DFT results

amorphous HfO2 bearing 6.7 OH groups per square nanometer, Cl atom (in Cl3Zr; bonded to Zr, and to Hf of the surface) of the adsorbed product of the step O-H* + ZrCl4 → O-ZrCl3* + HCl, adsorbed at an areal density of 0.84/nm² | r2SCAN ΔSCF on r2SCAN+rVV10 geometries (remark: not checked against measurements; one small patch, and a learned potential made the glass; the product may have lower forms) | Cl 2p3/2 BE shift (reference: Cl attached to Zr in ZrCl4 vapor) -2.84 eV | Cl 2p3/2 CLS in the initial-state approximation, relative to Cl bonded to Zr in isolated ZrCl4 molecules -1.77 eV | final-state contribution to the Cl 2p3/2 core-level shift relative to Cl bonded to Zr in gas-phase ZrCl4 -1.07 eV
adsorbate-free Co(0001), Cl atom (bonded to Al, and to Co of the surface; one of 3 alike) of intact adsorbed AlCl3, adsorbed at an areal density of 1.19/nm² | r2SCAN ΔSCF on r2SCAN+rVV10 geometries (remark: not checked against measurements; at best metastable, as a reacted form is lower) | BE(Cl 2p3/2) + Φ(adsorbate-free surface) − BE(Cl 2p3/2, Cl bonded to Al in AlCl3 gas) -2.81 eV | Cl 2p3/2 BE shift, initial-state part (adsorbate-free surface WF added, reference: Cl bonded to Al in gas-phase AlCl3) 0.00 eV | electronic relaxation part of the work-function-corrected chlorine 2p3/2 XPS shift vs. Cl attached to Al in AlCl3 vapour (Φ of the adsorbate-free surface added) -2.81 eV
hydroxylated β-Ga2O3(010), with 5.8 terminal OH and 5.8 bridging OH per nm², Cl atom (bonded to Ga of the surface; accepting 3 H bonds from O) of reacted SiMe3Cl (split into C3H9Si (on O) and Cl (on Ga)), coverage 0.73 per nm² | PBEsol ΔSCF on r2SCAN+rVV10 geometries (remark: not checked against measurements; other products may be lower) | shift in chlorine 2p3/2 binding energy from that of chlorine bonded to silicon in trimethylchlorosilane (TMCS) vapor -1.89 eV
TiN(111) with a full NH adlayer extending the nitrogen sublattice, Cl atom (in Cl2Ti; bonded to Ti; accepting an H bond from N; one of 2 alike) of the adsorbed product of the step N-TiCl3* + H → N-TiCl2* + HCl (earlier: TiCl4 binds at N-H and loses Cl as HCl), adsorbed at an areal density of 1.08/nm² | RPBE ΔSCF on r2SCAN+rVV10 geometries (remark: not checked against measurements; an idealized termination; the product may have lower forms) | BE(Cl 2p3/2) + Φ(adsorbate-free surface) − BE(Cl 2p3/2, Cl bonded to Ti in TiCl4 gas) -5.21 eV